First-principles data

According to HSE06 hybrid DFT, ordered Sn0.5Ge0.25Si0.25 (I-42d) (temperature: 900) has a c-axis lattice thermal conductivity at 900 K from the Boltzmann transport equation with HSE06 of 14.06 W/m-K.